DFT results

- Zn$_6$Au$_2$Y [P4/mmm]: r2SCAN zz component of the Au electric-field-gradient tensor in its principal axis system -16.4 ×10²¹ V/m², η of the EFG at Au 0.00, magnitude of the Au quadrupole coupling constant 216 MHz, max. NQR freq. (Au) 108 MHz
- AuPt$_2$Sc$_2$ [P4/mbm]: r2SCAN zz component of the Pt electric-field-gradient tensor in its principal axis system 22.0 ×10²¹ V/m², η of the EFG at Pt 0.14
- Sn$_3$PdIr$_2$La$_3$ [P$\bar{6}$2m]: r2SCAN magnitude of the Ir quadrupole coupling constant 829 MHz, max. NQR freq. (Ir) 414 MHz, zz component of the Pd electric-field-gradient tensor in its principal axis system 1.01 ×10²¹ V/m², magnitude of the Pd quadrupole coupling constant 16.1 MHz, max. NQR freq. (Pd) 4.84 MHz
- ZnGeAsP [R3m]: r2SCAN one-dimensional r.m.s. amplitude of vibration of zinc atoms at 0 K 0.048 Å, one-dimensional r.m.s. amplitude of vibration of germanium atoms at 0 K 0.042 Å, one-dimensional r.m.s. amplitude of vibration of arsenic atoms at 0 K 0.041 Å, one-dimensional r.m.s. amplitude of vibration of phosphorus atoms at 0 K 0.049 Å
- Sn$_2$InSe$_4$ [I$\bar{4}$2d]: r²SCAN+rVV10 one-dimensional r.m.s. amplitude of vibration of indium atoms at 0 K 0.047 Å, one-dimensional r.m.s. amplitude of vibration of tin atoms at 0 K 0.045 Å, one-dimensional r.m.s. amplitude of vibration of selenium atoms at 0 K 0.049 Å
- Na6PuO6 [R-3]: r²SCAN+U absolute local spin moment on Pu including SOC 0.00 μB, net spin moment μ$_S$ from a spin-orbit calculation 0.00 μB per formula unit
- PtHgCuO$_4$ [Imma]: r²SCAN+U magnitude of the Hg quadrupole coupling constant 83.3 MHz, max. NQR freq. (Hg) 47.2 MHz
- ReTlNa$_2$Cl$_8$ [P2/m]: r²SCAN+rVV10 shifted to the HSE06 gap coefficient of direct absorption for 589 nm light 21 per μm
- CaS(100) [Fm$\bar{3}$m] on C(100) [Fd$\bar{3}$m]: r²SCAN+rVV10 with HSE06 band edges valence band offset (CaS relative to C) -1.08 eV, conduction band offset (CaS relative to C) -2.99 eV
- Bi2MnTeO8 [C2/m]: r²SCAN+U g(E$_F$) 0.13 per eV per atom
- tetragonal LaVO4 [I41/amd], Si on V's site, in the growth that favours it most: r²SCAN with HSE06 band edges (remark: further charges may be stable) formation energy ΔE$_f$ with the Fermi level at the center of the bandgap 0.87 eV
- Cu$_2$SrO$_2$ [I4$_1$/amd], conduction electrons: HSE06+SOC maximum PF/τ at room temperature with a Seebeck coefficient of at least 100 μV/K in magnitude 3.3 ×10¹⁰ W/(m K² s), maximum PF/τ at 600 K with a Seebeck coefficient of at least 100 μV/K in magnitude 28 ×10¹⁰ W/(m K² s)
- Pu$_2$Cl$_2$F$_3$ [C2/m]: r²SCAN shifted to the HSE06 gap refractive index n (λ = 589 nm) 2.00
- glassy S$_{0.38}$Se$_{0.33}$Sb$_{0.29}$: r²SCAN+rVV10 (remark: this method failed its lab check; its conductivities tend to be low) AF thermal conductivity at 600 K 0.145 W m-1 K-1
- monoclinic WO$_3$ [P2$_1$/c], W self-interstitial (W$_\text{i}$), at the chemical potential limit most favorable to the defect: r²SCAN with HSE06 band edges (remark: further charges may be stable) E$_{form}$ at the VBM (q = +6) -14.48 eV, E$_{form}$ at the VBM (q = +5) -11.73 eV, E$_{form}$ at the VBM (q = +4) -8.94 eV, E$_{form}$ at the VBM (q = +3) -6.10 eV, E$_{form}$ at the VBM (q = +2) -3.24 eV, E$_{form}$ at the VBM (q = +1) -0.35 eV
- BaRhIrGa2 [I-4m2]: r2SCAN zz component of the Ir electric-field-gradient tensor in its principal axis system 24.5 ×10²¹ V/m², η of the EFG at Ir 0.00, magnitude of the Ir quadrupole coupling constant 483 MHz, max. NQR freq. (Ir) 241 MHz
- Mn$_3$Ta$_2$Zr [P4/mmm]: r²SCAN+SOC magnetocrystalline anisotropy constant -0.12 MJ/m³, magnetic anisotropy energy (MAE) -0.022 meV per magnetic atom
- NiPt2Cu [I4/mmm]: r²SCAN+SOC m$_{orb}$(Pt) for M ∥ c 0.058 μB, m$_{orb}$(Cu) for M ∥ c -0.004 μB, μ$_{orb}$ of Ni (spins ∥ [110]) 0.021 μB, μ$_{orb}$ of Pt (spins ∥ [110]) 0.088 μB, μ$_{orb}$ of Cu (spins ∥ [110]) -0.006 μB
- SnMnO$_4$ [I$\bar{4}$m2]: r²SCAN+U maximum phonon gap width Δω$_{max}$ 40 cm-1
- Ga$_2$InSb$_3$ [Cc]: r²SCAN+rVV10 one-dimensional r.m.s. amplitude of vibration of indium atoms at 0 K 0.043 Å, one-dimensional r.m.s. amplitude of vibration of gallium atoms at 0 K 0.046 Å, one-dimensional r.m.s. amplitude of vibration of antimony atoms at 0 K 0.039 Å
- TiO$_2$(B) [C2/m], Ni incorporated on the Ti sublattice (Ni$_\text{Ti}$), Wyckoff 4i, at 0.1 0 0.21 in direct coordinates: r²SCAN with HSE06 band edges number of unpaired spins in charge state +4 2
- BaCeO3 [Imma], electrons: HSE06+SOC (remark: The electrons are so heavy that they may hop rather than move in bands, which the calculation assumes) maximum power factor divided by relaxation time at room temperature 16 ×10¹⁰ W/(m K² s), maximum power factor divided by relaxation time at 600 K 16 ×10¹⁰ W/(m K² s), maximum power factor divided by relaxation time at 900 K 14 ×10¹⁰ W/(m K² s)
- C$_{24}$H$_{24}$MnN$_2$O$_8$ [P$\bar{1}$]: r²SCAN+SOC magnetocrystalline anisotropy constant 0.0034 MJ/m³, magnetic anisotropy energy (MAE) 0.011 meV per magnetic atom
- AgLaCa$_2$ [Cmcm]: r2SCAN electronic DOS g(E$_F$) 0.95 per eV per atom, bare linear specific-heat coefficient γ$_b$ 8.92 mJ/(mol K²)
- TiPtAu [P4/nmm]: r2SCAN zz component of the Au electric-field-gradient tensor in its principal axis system -17.1 ×10²¹ V/m², η of the EFG at Au 0.00, magnitude of the Au quadrupole coupling constant 226 MHz, max. NQR freq. (Au) 113 MHz
- ReP$_3$ [Pnma]: HSE06+SOC σ$_a$/τ (undoped, 300 K) 0.0010 ×10¹⁸ per Ω m s, σ$_a$/τ (undoped, 600 K) 0.11 ×10¹⁸ per Ω m s, σ$_a$/τ (undoped, 900 K) 0.59 ×10¹⁸ per Ω m s, relaxation-time-normalized electrical conductivity of the undoped crystal parallel to the b axis at room temperature 0.00027 ×10¹⁸ per Ω m s, relaxation-time-normalized electrical conductivity of the undoped crystal parallel to the b axis at 600 K 0.041 ×10¹⁸ per Ω m s, relaxation-time-normalized electrical conductivity of the undoped crystal parallel to the b axis at 900 K 0.41 ×10¹⁸ per Ω m s
- amorphous Fe71B20Ti9: r2SCAN (remark: a learned potential made the glass; the density missed its lab check) Young's modulus 144.432 GPa, mean coordination by solid-angle shells 12.235, mean bond length by solid-angle shells 2.502 Å
- C$_{10}$H$_{12}$O$_2$S$_4$W [P$\bar{1}$]: r²SCAN+rVV10 shifted to the HSE06 gap coefficient of direct absorption for 589 nm light 19 per μm
- CdO [P63mc]: HSE06+SOC Seebeck coefficient at zero doping and T = 600 K -714 μV/K, Seebeck coefficient at zero doping and T = 900 K -471 μV/K
- Ga$_5$NiCo$_4$ [P4/mmm]: r²SCAN+SOC magnetocrystalline anisotropy constant 0.066 MJ/m³, magnetic anisotropy energy (MAE) 0.012 meV per magnetic atom
- CrInF$_3$ [C2/m]: r²SCAN+U+rVV10 shifted to the HSE06 gap computed offset of the absorption onset above the band gap 0.10 eV, coefficient of direct absorption for 589 nm light 38 per μm
- ZnBa$_2$Ge$_2$O$_7$ [P$\bar{4}$2$_1$m], Sb incorporated on the Ge sublattice (Sb$_\text{Ge}$), at the chemical potential limit most favorable to the defect: r²SCAN with HSE06 band edges formation energy ΔE$_f$ with the Fermi level at the center of the bandgap 0.83 eV